First-principles data

TaRu2Ge in I4/mmm, (100) surface, 4.1 Å film
functional: r2SCAN meta-GGA
γ_surf: 2.33 J/m²

Y₄SbBi₃ in P2/c, No. 13
functional: HISS
density of states within about 0.4 eV of the Fermi energy: 0.082 states/eV per atom

Au₃RhCa₄ in R3̄m, No. 166
functional: HSE06 hybrid DFT
density of states within about 0.2 eV of the Fermi energy: 0.378 states/eV per atom

pyrite-type magnesium peroxide (1 1 0), t_film = 3.4 Å
functional: DFT (PBEsol)
γ_surf: 1.44 J/m²

Na₂H₄NiSe₂O₁₀ in P1̄, No. 2
functional: PBEsol+DMFT
largest local d moment surviving at long times in the paramagnet: 1.880 μ_B
largest unscreened (instantaneous) d-shell local moment: 1.913 μ_B

Ti₄C₃Bi in P6₃/mmc, No. 194
functional: DFT (PBEsol)
ΔHf: -0.77 eV/atom

Al₆RhIr in C2/m, No. 12
functional: PBEsol+DMFT
largest local d moment surviving at long times in the paramagnet: 0.027 μ_B
largest unscreened (instantaneous) d-shell local moment: 1.110 μ_B
QP mass enhancement: 1.008

Al₂InB in C2/m, No. 12
functional: DFT (PBEsol)
density of states within about 0.4 eV of the Fermi energy: 0.292 states/eV per atom

In₂Au₄Sb in P2₁/m, No. 11, neutral indium self-interstitial, supercell of 28 atoms
functional: HSE06 hybrid DFT
density of states within about 0.4 eV of the Fermi energy: 0.333 states/eV per atom

CaHg, (110) film, about 10 Å thick, with Mg for the outermost Hg
functional: WC
calculated bandgap energy: 0.00 eV

scheelite-type barium tungstate in I4₁/a, No. 88, gadolinium on the barium site, 1 out of 4
functional: TASK
net μ_spin per cell: 8 μ_B
largest local magnetic moment (spin contribution): 6.785 μ_B

FeCo3Al2 in P4/mmm, Ir substituting for Co (8-fold site), 1 in 12
functional: PBEsol+DMFT
largest local d moment surviving at long times in the paramagnet: 2.530 μ_B
largest unscreened (instantaneous) d-shell local moment: 2.752 μ_B